InGaZnO4 in a low-density amorphous state at 4.75 g/cm³, O atom (bonded to 1 In, 1 Ga and 1 Zn at 1.91 to 2.05 Å), defect-free, quenched sample 7 by HSE06 on r2SCAN geometries (remark: such values missed their lab check; a learned potential made the glass) => quadrupole coupling C_Q of ¹⁷O 5.38 MHz